When hexagonal MoZn$_{2}$ [#194] is calculated with r2SCAN, the electrical resistivity of a square nanowire 8 nm wide at 300 K (r2SCAN) is 42.6 μΩ-cm.
We ran r2SCAN on tetragonal Y$_{2}$BC$_{2}$ [#139] and found that its electrical resistivity of a square nanowire 8 nm wide at 300 K (r2SCAN) is 22.4 μΩ-cm.
When hexagonal Ni$_{3}$GaTe$_{2}$ [#194] is calculated with r2SCAN, the electrical resistivity of a square nanowire 8 nm wide at 300 K (r2SCAN) is 24.1 μΩ-cm.
We ran r2SCAN on tetragonal CaAu$_{4}$Zn$_{2}$ [#139] and found that its electrical resistivity of a square nanowire 8 nm wide at 300 K (r2SCAN) is 35.4 μΩ-cm.
When monoclinic Sc$_{5}$ZrN$_{6}$ [#12] is calculated with r2SCAN, the electrical resistivity of a square nanowire 8 nm wide at 300 K (r2SCAN) is 38.6 μΩ-cm.
We ran r2SCAN on Ge3Te4 [R-3m] and found that its electrical resistivity of a square nanowire 8 nm wide at 300 K (r2SCAN) is 68.7 μΩ-cm.
We ran r2SCAN on tetragonal Ti$_{6}$ReN$_{4}$ [#139] and found that its electrical resistivity of a square nanowire 8 nm wide at 300 K (r2SCAN) is 34.6 μΩ-cm.
When monoclinic La$_{2}$CoIrB$_{2}$ [#4] is calculated with r2SCAN, the electrical resistivity of a square nanowire 8 nm wide at 300 K (r2SCAN) is 125.8 μΩ-cm.
When ordered TbNi3Ga0.5Al4.5 [P6/mmm] is calculated with r2SCAN, the electrical resistivity of a square nanowire 8 nm wide at 300 K (r2SCAN) is 13.6 μΩ-cm.
We ran r2SCAN on SmAgBi2 [P4/nmm] and found that its electrical resistivity of a square nanowire 8 nm wide at 300 K (r2SCAN) is 41.9 μΩ-cm.
When hexagonal TiBeB [#194] is calculated with r2SCAN, the electrical resistivity of a square nanowire 8 nm wide at 300 K (r2SCAN) is 23.4 μΩ-cm.
When hexagonal DyZnGa [#186] is calculated with r2SCAN, the electrical resistivity of a square nanowire 8 nm wide at 300 K (r2SCAN) is 47.8 μΩ-cm.
When orthorhombic Ca$_{2}$Cu$_{9}$Au [#71] is calculated with r2SCAN, the electrical resistivity of a square nanowire 8 nm wide at 300 K (r2SCAN) is 12.6 μΩ-cm.
When antiperovskite Sc$_{3}$InN is calculated with r2SCAN, the electrical resistivity of a square nanowire 8 nm wide at 300 K (r2SCAN) is 49.3 μΩ-cm.
We ran r2SCAN on Y2Cu3Al5 [P4mm] and found that its electrical resistivity of a square nanowire 8 nm wide at 300 K (r2SCAN) is 26.1 μΩ-cm.
When Sc4O5 [I4/m] is calculated with r2SCAN, the electrical resistivity of a square nanowire 8 nm wide at 300 K (r2SCAN) is 30.2 μΩ-cm.